WC gives Sr3PbO4 (Pm-3m) a transverse elastic wave velocity in the polycrystal of 2.991 km/s and a Debye temperature (elastic) of 384.2 K.
DFT (r2SCAN) predicts that Zr2Nb2BiSb (Cmcm, #63) has a transverse elastic wave velocity in the polycrystal of 2.040 km/s and a Debye temperature (elastic) of 244.9 K.
hybrid DFT (HSE06) gives In2Al2PSbAs2 (Cmm2, #35) a transverse elastic wave velocity in the polycrystal of 2.753 km/s and a Debye temperature (elastic) of 306.8 K.
MACE-MPA-0 (machine-learned potential) predicts that CaSnGe3O9 (C2) has a transverse elastic wave velocity in the polycrystal of 3.182 km/s and a Debye temperature (elastic) of 444.8 K.
DFT (r2SCAN) predicts that BaSr3Se3Te (Pmmm, #47) has a transverse elastic wave velocity in the polycrystal of 2.344 km/s and a Debye temperature (elastic) of 238.6 K.
MACE-MPA-0 (machine-learned potential) predicts that SrPb2Sn3Se9 (C2, #5) (remark: doubtful: it relaxed to a cell whose proportions differ from the given one's by over 8%) has a transverse elastic wave velocity in the polycrystal of 0.880 km/s and a Debye temperature (elastic) of 92.10 K.
DFT (PBEsol) predicts that FrGaSSe (P-1, #2) has a transverse elastic wave velocity in the polycrystal of 1.171 km/s and a Debye temperature (elastic) of 121.8 K.
PET-OMat-S (machine-learned potential) gives Y2Cr3FeCo2C2 (Fmmm) (remark: not the ground state) a transverse elastic wave velocity in the polycrystal of 3.228 km/s and a Debye temperature (elastic) of 457.1 K.
SevenNet-0 (machine-learned potential) predicts that RuNi3Pt2 (Amm2, #38) has a transverse elastic wave velocity in the polycrystal of 1.987 km/s and a Debye temperature (elastic) of 282.8 K.
PET-OMAD-S+D3(BJ) (machine-learned potential) predicts that Cs2CaZn2Se2S2 (C2/m, #12) has a transverse elastic wave velocity in the polycrystal of 2.150 km/s and a Debye temperature (elastic) of 241.2 K.
PET-OMat-S (machine-learned potential) gives Ca3ScNBiSb (C2/c, #15) a transverse elastic wave velocity in the polycrystal of 2.625 km/s and a Debye temperature (elastic) of 296.3 K.
Stillinger-Weber (force field) gives Cd8Hg2TeS3Se6 (Pm) a transverse elastic wave velocity in the polycrystal of 2.193 km/s and a Debye temperature (elastic) of 240.9 K.